Simulation summary

LAK on r2SCAN geometries predicts that an O atom (bonded to 3 Ga at 1.85 to 1.91 Å) in InGaZnO4 (amorphous, low density, 5.24 g/cm³) (pristine, quenched model 7) (remark: such values missed their lab check; a learned potential made the glass) has a ¹⁷O quadrupole coupling constant (C_Q) of 5.95 MHz.
r²SCAN predicts that an O atom (bonded to 1 In and 3 Zn; 3.70 Å from the defect) at an O vacancy holding two H (charge +2; as one H on metal and a hydroxyl; the missing O was bonded to 3 In and 1 Zn; nearest metals Zn at 2.1 Å, In at 2.1 Å, In at 2.2 Å, In at 2.7 Å and Zn at 2.8 Å) in amorphous oxide of In and Zn in the atomic ratio 1:3 (remark: such values missed their lab check; a learned potential made the glass) has a ¹⁷O quadrupole coupling constant (C_Q) of 1.66 MHz and an EFG asymmetry parameter η of 0.35.